Computed values

[r²SCAN] Rh [Fm-3m], under a constant hydrostatic pressure of 8 GPa, in tension along [100], other stresses relaxed, stress and strain counted from the hydrostatic state (remark: run without spin, though a magnetic state lies lower at the highest stress; past the first instability in r2SCAN): interatomic distance for the most elongated Rh–Rh neighbor pair under 12.5% tensile strain = 2.796 Å, interatomic distance for the most elongated Rh–Rh neighbor pair under 15% tensile strain = 2.825 Å, interatomic distance for the most elongated Rh–Rh neighbor pair under 17.5% tensile strain = 2.854 Å, interatomic distance for the most elongated Rh–Rh neighbor pair under 20% tensile strain = 2.884 Å, interatomic distance for the most elongated Rh–Rh neighbor pair under 22.5% tensile strain = 2.916 Å, interatomic distance for the most elongated Rh–Rh neighbor pair under 25% tensile strain = 2.948 Å